When KBe2BO3Cl2 (R32) is calculated with SevenNet-l3i5 (machine-learned potential), the wavenumber of the lowest-lying optical phonon at the Brillouin zone centre (negative if imaginary) is 73.09 cm^-1.